First-principles data

According to r2SCAN+SOC, the (100) surface plane of Pt-Cu compound Pt2Cu [Cmcm, no. 63] (3.8 Å film) has a near-Fermi-level density of states (DOS, window half-width ≈ 0.2 eV) of 1.203 states/eV per atom.

According to HISS, the (010) surface of YScInN3 [Pmmn] (11.8 Å film) has a theoretical minimum direct band gap of 3.080 eV.